Simulation summary

Cu2AgAl3 (P4/mmm) by GGA-PBEsol => mean atomic volume 14 Å3/atom
intermetallic TaFePt14 (No. 123), C_i^{×}, 32-atom supercell by HSE => net magnetic moment of the simulation cell (spin only) 14.87 μB, maximum local spin moment 3.821 μB
Co4Ge6SnSi (No. 8) by GGA-PBEsol => mean atomic volume 14 Å3/atom
La2W3O12 (C2/c), Pt substituting for W (4-fold site), 1 in 6 by r²SCAN+rVV10 => calculated highest occupied to lowest unoccupied eigenvalue gap 0.741 eV
yttrium zirconium nitride Y5ZrN6 (No. 12) by optPBE-vdW => N(E) within ~0.4 eV of E_F 0.136 states/eV per atom
Sc5SiSe4(100) surface (No. 87), slab thickness = 17.1 Å by GGA-PBEsol => work function 3.2 eV
magnesium cadmium zinc oxide MgCd2Zn4O7 (No. 8), V_Cd^{×} (site 2 of 2), 42-site supercell, all Δμ = 0 relative to the elemental phases by r²SCAN+D3(BJ) => E_form 4.0 eV
indium aluminum antimonide In2AlSb3 (No. 59) by HSE => calculated energy band gap 0.0 eV
intermetallic Ba2Ag3Al4Sn (No. 115), V_Ba^{×}, 30-site supercell, all Δμ = 0 relative to the elemental phases by SevenNet-l3i5 (machine-learned potential) => E_form 2.7 eV
yttrium scandium aluminum carbide YSc2AlC (No. 123), Al_i^{×}, 30-site supercell, all Δμ = 0 relative to the elemental phases by BEEF-vdW (remark: doubtful: it includes the strain energy of another functional's geometry) => E_form 1.0 eV
TlSe-type TlInTe2(101) surface, slab thickness = 5.4 Å by GGA-PBEsol => VBM depth below vacuum 4.9 eV
CdIn4Sb4S(11-20) surface (No. 160), slab thickness = 6.8 Å by SG4 => calculated energy band gap 0.5 eV